CaMnSe2 (space group R-3m) / r2SCAN+rVV10 / elongation of the equilibrium shape 1 / flatness of the equilibrium shape 1.01 / share of the equilibrium shape on its main form of face 98 % / mean surface energy of the equilibrium shape 0.52 J/m² / formation energy of a 5 nm particle -1.471 eV per atom / sphericity of the equilibrium shape 0.81
Sc6Se2S (space group P21/c) / r2SCAN+rVV10 / elongation of the equilibrium shape 1.02 / flatness of the equilibrium shape 1.04 / share of the equilibrium shape on its main form of face 17 % / mean surface energy of the equilibrium shape 1.264 J/m² / formation energy of a 5 nm particle -1.061 eV per atom / sphericity of the equilibrium shape 0.96
Mn5O8 (space group C2/m) / r2SCAN+U / elongation of the equilibrium shape 1.01 / flatness of the equilibrium shape 1.327 / share of the equilibrium shape on its main form of face 30 % / mean surface energy of the equilibrium shape 1.04 J/m² / formation energy of a 5 nm particle -1.888 eV per atom / sphericity of the equilibrium shape 0.92
YHfN2 (space group R-3m) / DFT-r2SCAN / elongation of the equilibrium shape 1.01 / flatness of the equilibrium shape 1 / share of the equilibrium shape on its main form of face 99 % / mean surface energy of the equilibrium shape 1.419 J/m² / formation energy of a 5 nm particle -1.810 eV per atom / sphericity of the equilibrium shape 0.81
TaWB2 (space group Amm2) / DFT-r2SCAN / elongation of the equilibrium shape 1.03 / flatness of the equilibrium shape 1.01 / share of the equilibrium shape on its main form of face 59 % / mean surface energy of the equilibrium shape 2.905 J/m² / formation energy of a 5 nm particle -0.388 eV per atom / sphericity of the equilibrium shape 0.92
YSi2 (space group P6/mmm) / DFT-r2SCAN / elongation of the equilibrium shape 1.08 / flatness of the equilibrium shape 1 / mean surface energy of the equilibrium shape 0.618 J/m² / formation energy of a 5 nm particle -0.454 eV per atom / sphericity of the equilibrium shape 0.94
Zr5MoN6 (space group C2/m) / DFT-r2SCAN / elongation of the equilibrium shape 1.01 / flatness of the equilibrium shape 1.03 / mean surface energy of the equilibrium shape 1.47 J/m² / formation energy of a 5 nm particle -1.507 eV per atom / sphericity of the equilibrium shape 0.82
RbMn4Se8 (space group R-3m) / DFT-r2SCAN (remark: with most of the surface rearranged) / elongation of the equilibrium shape 1 / flatness of the equilibrium shape 2.14 / share of the equilibrium shape on its main form of face 56 % / mean surface energy of the equilibrium shape 0.209 J/m² / formation energy of a 5 nm particle -0.754 eV per atom
LaPd2Ge (space group Pnma) / DFT-r2SCAN / elongation of the equilibrium shape 1.04 / flatness of the equilibrium shape 1.11 / share of the equilibrium shape on its main form of face 24 % / mean surface energy of the equilibrium shape 1.084 J/m² / formation energy of a 5 nm particle -0.744 eV per atom / sphericity of the equilibrium shape 0.95
LaSn5 (space group Immm) / r2SCAN+rVV10 / elongation of the equilibrium shape 1.15 / flatness of the equilibrium shape 1.107 / share of the equilibrium shape on its main form of face 31 % / mean surface energy of the equilibrium shape 0.72 J/m² / formation energy of a 5 nm particle -0.228 eV per atom / sphericity of the equilibrium shape 0.94
Ti2V2C3 (space group C2/m) / DFT-r2SCAN / elongation of the equilibrium shape 1.04 / flatness of the equilibrium shape 1.04 / share of the equilibrium shape on its main form of face 64 % / mean surface energy of the equilibrium shape 2.233 J/m² / formation energy of a 5 nm particle -0.601 eV per atom / sphericity of the equilibrium shape 0.83
Gd3Ni7B2 (space group P63/mmc) / DFT-r2SCAN / elongation of the equilibrium shape 1 / flatness of the equilibrium shape 1.092 / share of the equilibrium shape on its main form of face 39 % / mean surface energy of the equilibrium shape 1.64 J/m² / formation energy of a 5 nm particle -0.272 eV per atom / sphericity of the equilibrium shape 0.96
Y3CdO (space group Pm-3m) / r2SCAN+rVV10 / elongation of the equilibrium shape 1 / flatness of the equilibrium shape 1 / share of the equilibrium shape on its main form of face 38 % / mean surface energy of the equilibrium shape 1.361 J/m² / formation energy of a 5 nm particle -1.261 eV per atom / sphericity of the equilibrium shape 0.96
La4Ni3O10 (space group Cmce) / DFT-r2SCAN / elongation of the equilibrium shape 1.03 / flatness of the equilibrium shape 1.23 / share of the equilibrium shape on its main form of face 37 % / mean surface energy of the equilibrium shape 1.229 J/m² / formation energy of a 5 nm particle -2.574 eV per atom / sphericity of the equilibrium shape 0.95
monoclinic ZrO2 (space group P21/c) / DFT-r2SCAN / elongation of the equilibrium shape 1.05 / flatness of the equilibrium shape 1.12 / share of the equilibrium shape on its main form of face 47 % / mean surface energy of the equilibrium shape 1.291 J/m² / formation energy of a 5 nm particle -3.614 eV per atom / sphericity of the equilibrium shape 0.89 [experimental value: mean surface energy = 2.9 J/m² (monoclinic, surface enthalpy, hydrated surface, averaged over facets, calorimetry on nanoparticles)]
Ni3Sn4 (space group C2/m) / r2SCAN+rVV10 / elongation of the equilibrium shape 1.02 / flatness of the equilibrium shape 1.132 / share of the equilibrium shape on its main form of face 22 % / mean surface energy of the equilibrium shape 1.28 J/m² / formation energy of a 5 nm particle -0.038 eV per atom / sphericity of the equilibrium shape 0.95